Simulation summary

Within r²SCAN, CoZnGe (P42/mmc) is found to have a σ_abs/V for a small spherical nanoparticle in water at λ = 400–700 nm of 15 μm²/μm³ and a σ_abs/V for a small spherical nanoparticle in water at λ = 700–1350 nm of 11 μm²/μm³.
Within r²SCAN, Ag5Zn2F12 (C2/m) is found to have a conduction-band density-of-states effective mass of 5.8 m₀, an effective conduction band density of states (300 K) of 3.5e+20 cm^-3, a spacing of the two lowest conduction bands in the spin channel of the CBM of 0.00 eV, an effective mass of holes of 41 m₀, a density-of-states mass md* for holes of 21 m₀ and an effective density of states in the valence band at 300 K of 2.4e+21 cm^-3.
Within r²SCAN, Sc₅Fe (C2/m) is found to have a C11 of 112 GPa, a C12 of 29.5 GPa, a C13 of 33.2 GPa, a C22 of 124 GPa, a C23 of 37.2 GPa and a C33 of 98.6 GPa.
Cs₂AgNdI₆ (P3̄m1) was studied in r²SCAN+rVV10, where its ΔHf equals -1.46 eV/atom.
Within r²SCAN, Sc₆MgPt₅ (Immm) is found to have a Sc 3d electron count per atom (filled states) of 1.9, a centre of gravity of the occupied Sc 3d states with respect to the Fermi energy of -2.62 eV, a Pt 5d electron count per atom (filled states) of 9.0 and a centre of gravity of the occupied Pt 5d states with respect to the Fermi energy of -3.75 eV.
C₆H₄AgN₅ (P1̄) was studied in r²SCAN+rVV10, where its C11 equals 41.5 GPa, its C12 equals 12.4 GPa, its C13 equals 18.4 GPa, its C22 equals 26.1 GPa, its C23 equals 30.2 GPa and its C33 equals 55.8 GPa.
ScInSe₂ (R3m) was studied in r²SCAN+rVV10, where its K0 equals 47 GPa.
TiNbMnRh (P4mm) was studied in r²SCAN, where its 3d-projected local density of states at the Fermi level per eV per titanium atom equals 0.35, its 4d-projected local density of states at the Fermi level per eV per niobium atom equals 0.59, its 3d-projected local density of states at the Fermi level per eV per manganese atom equals 0.30 and its 4d-projected local density of states at the Fermi level per eV per rhodium atom equals 0.26.
Ba₅RhPd (C2/c) was studied in r²SCAN, where its resistivity–mean free path product along the worst axis equals 66.3 ×10⁻¹⁶ Ω m².
MgPdIn₂ (Cmcm) was studied in r²SCAN, where its Pd NQCC (absolute value) equals 58.8 MHz, its highest Pd NQR frequency equals 15.8 MHz, its zz component of the In electric-field-gradient tensor in its principal axis system equals -7.88 ×10²¹ V/m², its asymmetry parameter of the electric field gradient at In equals 0.25, its In NQCC (absolute value) equals 147 MHz and its highest In NQR frequency equals 24.4 MHz.
ZrNb₃ (Immm) was studied in r²SCAN, where its plasma frequency ωp equals 6.56 eV, its vF,rms equals 4.52 ×10⁵ m/s, its electrical resistivity times electron MFP equals 5.63 ×10⁻¹⁶ Ω m², its lowest free-carrier plasma energy equals 6.18 eV, its ωp,max equals 7.18 eV and its resistivity scaling figure of merit ρλ for the best axis equals 4.51 ×10⁻¹⁶ Ω m².
Rb₂KAu₃Bi₂ (R3̄m) was studied in r²SCAN+rVV10, where its atomic volume equals 32.4 A^3/atom.
Within r²SCAN, Sc(HPO₄)(H₂PO₄)·H₂O (P2₁/c) is found to have a conduction-band density-of-states effective mass of 7.4 m₀, an effective conduction band density of states (300 K) of 5e+20 cm^-3, a spacing of the two lowest CBs of 0.00 eV, an effective mass of holes of 3.2 m₀, a density-of-states mass md* for holes of 4.9 m₀ and an effective density of states in the valence band at 300 K of 2.8e+20 cm^-3.
Pd₇Pt₂Ga₂ (Imm2) was studied in r²SCAN, where its Ga 4p electron count per atom (filled states) equals 2.0 and its centre of gravity of the occupied Ga 4p states with respect to the Fermi energy equals -3.79 eV.
BiMnIn₂S₆ (P1̄) was studied in r²SCAN, where its total magnetic moment per atom equals 0.00 μB per atom.
Y₅Ag₄Al (P4/mmm) was studied in r²SCAN, where its shear modulus equals 32.2 GPa, its E equals 83.9 GPa, its Poisson's ratio σ equals 0.30, its density ρ equals 6.31 g/cm3, its modulus of hydrostatic compression equals 71.1 GPa and its universal anisotropy index (5G_V/GR + KV/KR − 6) equals 0.29.
CaNiAl₅ (P4/mmm) was studied in r²SCAN, where its zz component of the Ca electric-field-gradient tensor in its principal axis system equals 0.76 ×10²¹ V/m², its asymmetry parameter of the electric field gradient at Ca equals 0.00, its Ca NQCC (absolute value) equals 0.745 MHz, its highest Ca NQR frequency equals 0.160 MHz, its zz component of the Ni electric-field-gradient tensor in its principal axis system equals -0.74 ×10²¹ V/m² and its asymmetry parameter of the electric field gradient at Ni equals 0.00.
Sn₆NbOF₁₅ (Cc) was studied in r²SCAN, where its c-axis hole effective mass equals 1.8 m₀, its hole effective mass along a equals 7.5 m₀ and its hole effective mass along the b axis equals 27 m₀.
CsNaSnF₆ (P312) was studied in r²SCAN, where its conduction-band density-of-states effective mass equals 0.72 m₀, its effective conduction band density of states (300 K) equals 1.5e+19 cm^-3, its spacing of the two lowest CBs equals 2.98 eV, its effective mass of holes equals 12 m₀, its density-of-states mass md* for holes equals 20 m₀ and its effective density of states in the valence band at 300 K equals 2.2e+21 cm^-3.
LaYAl₃ (Cmcm) was studied in r²SCAN, where its plasma frequency ωp equals 2.50 eV, its vF,rms equals 3.49 ×10⁵ m/s, its electrical resistivity times electron MFP equals 29.3 ×10⁻¹⁶ Ω m², its lowest free-carrier plasma energy equals 1.76 eV, its ωp,max equals 3.15 eV and its resistivity scaling figure of merit ρλ for the best axis equals 19.4 ×10⁻¹⁶ Ω m².
CsPb₂HgBr₈ (P1̄) was studied in r²SCAN+rVV10, where its transport spin polarization Pt equals -2 %.
Within r²SCAN, Sr₈Cr₃RuO₁₆ (I422) is found to have a ⟨μ_spin(Ru)⟩ including induced moments of 2.58 μB.
Within HSE, Cr(Se₂O₅)(HSeO₃) (P2₁/c) is found to have a calculated band gap of 4.70 eV.
ScHfPd₂Al₄ (Amm2) was studied in r²SCAN, where its shear modulus equals 71.4 GPa, its E equals 181 GPa, its Poisson's ratio σ equals 0.27, its density ρ equals 6.67 g/cm3, its modulus of hydrostatic compression equals 128 GPa and its universal anisotropy index (5G_V/GR + KV/KR − 6) equals 0.46.
Zr12TiZn3 (P4/mmm) was studied in r²SCAN, where its ΔHf equals -0.07 eV/atom.
Within r²SCAN+rVV10, K₂NaSnAs₂ (Ibam) is found to have a ⟨q_Bader⟩(K) of 0.75 e, a ⟨q_Bader⟩(Na) of 0.79 e, a ⟨q_Bader⟩(Sn) of 0.45 e and a ⟨q_Bader⟩(As) of -1.37 e.
K₃AmSb₂O₆ (P3̄m1) was studied in r²SCAN, where its mn* parallel to the (001) plane equals 1.7 m₀ and its electron effective mass along the c axis equals 2.7 m₀.
Within r²SCAN+rVV10, C₂H₈I₃NSn (Pna2₁) is found to have a calculated minimum direct band gap with spin-orbit coupling of 2.81 eV.
Within r²SCAN, La₂MnPt₄Sn₃ (P4̄m2) is found to have a density ρ of 11 g/cm3.
Cs₃CeNp₃S₈ (R3̄m) was studied in r²SCAN+rVV10, where its atomic volume equals 31.8 A^3/atom.
Cu₃ScS₃ (R3̄) was studied in r²SCAN, where its conduction-band effective mass equals 1.10 m₀.
CaY₃Ru (C2/m) was studied in r²SCAN, where its average Bader volume of Ca equals 22.6 Å³, its average Bader volume of Y equals 29.4 Å³ and its average Bader volume of Ru equals 41.1 Å³.